Within r2SCAN+rVV10, the reaction Hf-O + NH3 → Hf-NH2 + H-O of one molecule with one Hf-O bond in amorphous phase of HfO2 (molecule adsorbed but not yet reacted at one 2.25 Å bond chosen as representative, with 6 O around the target Hf and 3 Hf around the leaving O, at 106° and 140° to the bond) (remark: a learned potential made the glass; other bonds change too) is found to have a net Bader charge of the hafnium atom under attack of 2.63 e, an atoms-in-molecules (AIM) net charge of the leaving oxygen of -1.28 e, a Bader charge q of the N from the incoming molecule of -1.43 e and a net Bader charge on the transferring H of 0.50 e.